Calculated properties

Task: estimate the PBE result for a (001) slab of ordered Hf0.5Zr0.5O2 (#4) (thickness t = 10.6 Å).
Answer: calculated smallest direct gap 2.610 eV